Calculated properties

We ran GFN1-xTB (tight binding) on cubic silicon nitride and found that its hole mass (harmonic mean over directions) is 0.898 m_e.
When PbHgZn6S8 (space group P3m1) (on the lattice of CdHgZn6S8) is calculated with DFT (LDA), the hole mass (harmonic mean over directions) is 0.459 m_e.
We ran DFT-PBEsol on MgSnO2 (magnesium tin oxide) (space group P2_1/m) (+1% uniaxial strain along [010], other dimensions held) and found that its hole mass (harmonic mean over directions) is 1.189 m_e, its energy relative to the unstrained cell is 0.195 meV/atom and its uniaxial stress, positive in tension is 0.721 GPa.
We ran DFT-PBEsol on BaTeF6 (space group Fdd2) (-2% uniaxial strain along [010]) (remark: doubtful) and found that its hole mass (harmonic mean over directions) is 5.049 m_e.
When Na2H8AsPO10 (space group Pm) (at 9 GPa) is calculated with DFT (r2SCAN) (remark: doubtful), the hole mass (harmonic mean over directions) is 5.922 m_e.
When MgZn5O6 (space group C222) (-3% uniaxial strain along [001]) is calculated with DFT-PBEsol, the hole mass (harmonic mean over directions) is 0.504 m_e, the energy relative to the unstrained cell is 1.787 meV/atom and the uniaxial stress, positive in tension is -1.419 GPa.
When actinium bromide (space group P6_3/m) is calculated with WC (remark: doubtful), the hole mass (harmonic mean over directions) is 0.953 m_e.
We ran DFT (r2SCAN) on CdSnGe2O7 (space group C2) (-2.4% biaxial strain in the (001) plane, other dimensions held) and found that its hole mass (harmonic mean over directions) is 2.198 m_e and its mean in-plane stress, positive in tension is -7.683 GPa.